First-principles data

PBE gives LuAl3O6 (lutetium aluminum oxide) (space group R3, rhombohedral) (remark: doubtful: it includes the strain energy of another functional's geometry) a formation enthalpy of -3.04 eV atom⁻¹.
PBEsol gives MgTe3 (magnesium telluride) (space group P-42_1m, tetragonal) an electron effective mass m* of 0.15 m₀.
PBEsol gives K2CuPCl6 (space group Fm-3m, cubic) a mean atomic volume of 22.8 A^3/atom.
PBE predicts that Ba3HfZr2O9 (space group P4/mmm) (remark: doubtful) has a hole conductivity effective mass (directional harmonic mean) of 1.864 m₀.
WC gives In2NP (space group P3m1) a calculated energy gap of 0.00 eV.
r2SCAN gives K3AgCr2O8 (space group P-3m1) (on the lattice of K3NaCr2O8) a calculated minimum vertical band gap of 2.425 eV.
SevenNet-0 (machine-learned potential) gives SiGe (space group Pm, monoclinic) (uniaxial strain ε = -0.8% along [010]) an E(ε) − E(0) of 0.381 meV per atom and a uniaxial stress (tension positive) of -0.681 GPa.
PBE gives CdPO3 (space group R3) (+2.4% uniaxial strain along [0001], other dimensions held) a calculated energy gap of 1.38 eV.